| Crystal | Case | Method | Remark | Result |
|---|---|---|---|---|
| gaseous AlO2 | name: aluminium dioxide | CCSD(T)//ωB97X-D3(BJ) | not checked against measurements; a ground state's spin is unsure | adiabatic ionization energy (the cation is rearranged) 10.25 eV |
| gaseous Mn(NH2) | name: amidomanganese | ωB97M-V//ωB97X-D3(BJ) | not checked against measurements; a ground state's spin is unsure | adiabatic ionization energy 6.95 eV |
| gaseous Sc(OMe) | name: methoxoscandium | PBE0-D3(BJ)//ωB97X-D3(BJ) | not checked against measurements | adiabatic ionization energy 6.04 eV; vertical electron affinity 0.39 eV; adiabatic electron affinity 0.54 eV; anion vertical detachment energy 0.70 eV |
| gaseous TiBr3 | name: titanium tribromide | B2GP-PLYP-D3(BJ)//ωB97X-D3(BJ) | not checked against measurements | adiabatic ionization energy 8.30 eV; vertical electron affinity 1.75 eV; adiabatic electron affinity 2.18 eV; anion vertical detachment energy 2.61 eV |
| gaseous WI5 | name: tungsten pentaiodide | B2GP-PLYP-D3(BJ)//ωB97X-D3(BJ) | not checked against measurements; a ground state's spin is unsure; the ion may have a lower form | adiabatic ionization energy 7.41 eV |
| gaseous BiH | name: bismuth monohydride | CCSD(T)//ωB97X-D3(BJ) | - | adiabatic ionization energy 8.04 eV |
| gaseous GeCl4 | name: germanium tetrachloride | ωB97M-V//ωB97X-D3(BJ) | not checked against measurements | adiabatic ionization energy 11.34 eV; vertical electron affinity 0.62 eV; adiabatic electron affinity 1.92 eV; anion vertical detachment energy 3.57 eV |
| gaseous Co(NO) | name: nitrosylcobalt | r²SCAN-D4//ωB97X-D3(BJ) | not checked against measurements; the double hybrid and the other functionals disagree; a ground state's spin is unsure; lacks the spin-orbit correction | adiabatic ionization energy 7.31 eV |
| gaseous FeBr2(CO) | name: dibromo(carbonyl)iron | ωB97M-V//ωB97X-D3(BJ) | not checked against measurements | adiabatic ionization energy 9.43 eV; adiabatic electron affinity 2.45 eV; anion vertical detachment energy 3.16 eV |
| gaseous NbO | name: niobium monoxide | PBE0-D3(BJ)//ωB97X-D3(BJ) | - | adiabatic ionization energy 7.26 eV |
| gaseous CF3 | name: trifluoromethyl radical | PBE0-D3(BJ)//ωB97X-D3(BJ) | - | adiabatic ionization energy 9.08 eV |
| gaseous ZnEt(iPr) | name: ethyl(isopropyl)zinc | r²SCAN-D4//ωB97X-D3(BJ) | not checked against measurements | adiabatic ionization energy 7.52 eV |
| gaseous Ru(OH)2 | name: dihydroxoruthenium | r²SCAN-D4//ωB97X-D3(BJ) | not checked against measurements; a ground state's spin is unsure | adiabatic ionization energy 8.43 eV |
| gaseous GeH(SMe2) | name: (dimethyl sulfide)hydridogermanium | ωB97M-V//ωB97X-D3(BJ) | not checked against measurements | adiabatic ionization energy 6.17 eV |
| gaseous Rh(C2H4)(CO) | name: carbonyl(ethylene)rhodium | B2GP-PLYP-D3(BJ)//ωB97X-D3(BJ) | not checked against measurements; a ground state's spin is unsure | adiabatic ionization energy 7.31 eV |
| gaseous RhBr2 | name: rhodium dibromide | r²SCAN-D4//ωB97X-D3(BJ) | not checked against measurements; a ground state's spin is unsure | adiabatic ionization energy 9.36 eV |